According to r2SCAN+rVV10, a surface Mo atom (bonded to H, O and 10 Mo, and to S of the adsorbate; 1.1 Å below the adsorbate-free surface's top heavy atom) beside reacted H2S (split into SH (on Mo) and H (on Mo)) on 0.5 ML O(3-fold hollow)/Mo(110)-(2×1) (θ = 0.89 nm⁻²) (remark: other products may be lower) has a bond length Mo-H of 1.86 Å, a bond length Mo-O of 2.11 Å, a shortest bond length Mo-Mo of 2.65 Å, a longest bond length Mo-Mo of 3.24 Å and a bond length Mo-S (to the adsorbate) of 2.50 Å.